* 4H-silicon carbide (#186), +3% biaxial strain in the (0001) plane: PBE+D3 CBM effective mass 0.33 m_0; vs experiment: unstrained SiC (4H, P63mc): electron mass = 0.36 m_e (conductivity)
* SnSiO4 (Pmn21), -1% biaxial strain in the (001) plane: PBE CBM effective mass 0.29 m_0